{"compound": "Cl substituted for Co at the Σ3 (112)[11̄0] STGB in cubic fluorite-type CoSi₂", "system": "area per solute atom of 1.04 nm²", "method": "PBEsol", "remark": "not checked against measurements", "segregation energy at the most stable site, relative to a substitutional site in bulk CoSi₂ (negative = favorable segregation) [eV]": -0.61}